We ran linear response in PBEsol on HfAs [Fm-3m] and found that its electron-phonon coupling constant λ is 0.94.
When TlBa2VO6 [Fm-3m] is calculated with r2SCAN meta-GGA, the E_f is -2.40 eV/atom.
When Sc2RuIr [Fm-3m] is calculated with linear response in r2SCAN, the electron-phonon coupling constant λ is 0.15.
When HgGaBSe4 [Pc] is calculated with r2SCAN+rVV10, the magnetization M is 0.00 μ_B/atom.
When Ga2Hf5N3 [R-3m] is calculated with r2SCAN meta-GGA, the magnetization M is 0.00 μ_B/atom.
We ran phonons alone in PBEsol, at 300 K on RhPd2CdPb2 [Cmmm] and found that its electron mean free path λ (300 K) is 16.5 nm.
When Au2Pb3Bi [P-4m2] is calculated with r2SCAN meta-GGA, the magnetization M is 0.00 μ_B/atom.
When InHf2N3 [R-3m] is calculated with r2SCAN+rVV10, for the best-conducting or the mean polarisation, the photon energy at which the interband ε2 reaches 1 for the best-conducting or the mean polarization is 0.78 eV and the lowest plasmon energy ħω_p (highest-conductivity or averaged polarization) is 0.51 eV.
We ran PBEsol, with HSE06's band energies on NaSmSe2 [R-3m] and found that its basal-plane electron mobility (tetragonal, trigonal or hexagonal crystal) is 55 cm²/Vs, its hole mobility perpendicular to the c axis in a tetragonal, trigonal or hexagonal crystal is 14 cm²/Vs, its acoustic scattering fraction of the p-type resistivity ρac/ρ (nearest 5%) is 5 % and its ambipolar mobility is 23 cm²/Vs.
We ran linear response in PBEsol on Ac2PdTl4In4 [P4/mmm] and found that its electron-phonon coupling constant λ is 0.50.
When Cu3S2 [P6_3/mmc] is calculated with r2SCAN, for the best-conducting or the mean polarisation, the lowest plasmon energy ħω_p (highest-conductivity or averaged polarization) is 1.72 eV.
When Ca5Ga2As6 [Pbam] is calculated with HSE06 hybrid DFT, the calculated minimum direct band gap is 0.71 eV.